{"compound": "(100) O5TaV surface", "space_group": "#62", "method": "r2SCAN", "ionization energy [eV]": 8.55}
{"compound": "(010) Cl3Y surface", "space_group": "#63", "method": "r²SCAN+D4", "ionization energy [eV]": 7.91}
{"compound": "(001) PbFCl-type BrCaH surface", "method": "r²SCAN+rVV10", "ionization energy [eV]": 7.15}
{"compound": "(10-1) SeTeZr surface", "space_group": "#12", "method": "r²SCAN+rVV10", "ionization energy [eV]": 5.41}
{"compound": "(001) INTh surface", "space_group": "#129", "method": "rev-vdW-DF2", "ionization energy [eV]": 6.07}
{"compound": "(101) tetragonal FOY surface", "method": "r2SCAN", "ionization energy [eV]": 6.28}
{"compound": "(001) Cd2Cs2O3 surface", "space_group": "#12", "method": "r²SCAN+rVV10", "ionization energy [eV]": 3.04}
{"compound": "(111) F6Na3Sc surface", "space_group": "#225", "method": "r2SCAN", "ionization energy [eV]": 7.66}
{"compound": "(001) O5SeTi surface", "space_group": "#85", "method": "r²SCAN+rVV10", "ionization energy [eV]": 9.40}
{"compound": "(010) ordered Zr0.5Ti0.5NBr surface", "space_group": "#13", "method": "r²SCAN+rVV10", "ionization energy [eV]": 6.66}
{"compound": "KLaBe3O5", "space_group": "P321", "system": "(0001) surface", "method": "r²SCAN+rVV10", "ionization energy [eV]": 3.79}
{"compound": "(0001) Cl2Hg surface", "space_group": "#164", "method": "rev-vdW-DF2", "ionization energy [eV]": 7.74}
{"compound": "(101) Br4PdRb2 surface", "space_group": "#139", "method": "r²SCAN+rVV10", "ionization energy [eV]": 5.75}
{"compound": "(001) CaCs2I4 surface", "space_group": "#139", "method": "r²SCAN+rVV10", "ionization energy [eV]": 5.84}
{"compound": "(100) BiBrCl5Tl surface", "space_group": "#12", "method": "vdW-DF3-opt2", "ionization energy [eV]": 7.58}
{"compound": "(110) AlLiO2 surface", "space_group": "#122", "method": "r2SCAN", "ionization energy [eV]": 6.42}
{"compound": "LiGaI2", "space_group": "P21/m", "system": "(001) surface", "method": "r²SCAN+rVV10", "ionization energy [eV]": 5.00}
{"compound": "(001) tetragonal OSZr surface", "method": "r²SCAN+D4", "ionization energy [eV]": 6.96}
{"compound": "BaCeN2", "space_group": "P63/mmc", "system": "(11-20) surface", "method": "r²SCAN+rVV10", "ionization energy [eV]": 1.94}
{"compound": "(0001) GaScTe3 surface", "space_group": "#193", "method": "r2SCAN", "ionization energy [eV]": 5.39}
{"compound": "Cs3LuAs2", "space_group": "Pccm", "system": "(100) surface", "method": "r²SCAN+rVV10", "ionization energy [eV]": 1.66}
{"compound": "(001) Cl2Cs2I2Yb surface", "space_group": "#139", "method": "r²SCAN+rVV10", "ionization energy [eV]": 2.57}
{"compound": "(110) CrO5Ti surface", "space_group": "#36", "system": "spin-paired calculation", "method": "r²SCAN+rVV10", "ionization energy [eV]": 8.34}
{"compound": "(100) HRbSeSi surface", "space_group": "#12", "method": "r²SCAN+rVV10", "ionization energy [eV]": 3.60}
{"compound": "(10-10) Te2Th surface", "space_group": "#189", "method": "r²SCAN+rVV10", "ionization energy [eV]": 5.86}
{"compound": "(0001) Cl3LiMg surface", "space_group": "#148", "method": "r²SCAN+rVV10", "ionization energy [eV]": 8.73}
{"compound": "(100) B1 OSr surface", "method": "r2SCAN", "ionization energy [eV]": 3.74}
{"compound": "(0001) Cs2O9Zn8 surface", "space_group": "#166", "method": "r²SCAN+rVV10", "ionization energy [eV]": 2.06}
{"compound": "(0001) Cl6K2Ti surface", "space_group": "#162", "method": "r²SCAN+rVV10", "ionization energy [eV]": 7.97}
{"compound": "(0001) Al2MgSe4 surface", "space_group": "#166", "method": "r²SCAN+rVV10", "ionization energy [eV]": 6.71}
{"compound": "(001) Au2Cl6Zr surface", "space_group": "#12", "method": "r²SCAN+rVV10", "ionization energy [eV]": 6.25}
{"compound": "(0001) ClRhTe surface", "space_group": "#164", "method": "r²SCAN+rVV10", "ionization energy [eV]": 6.31}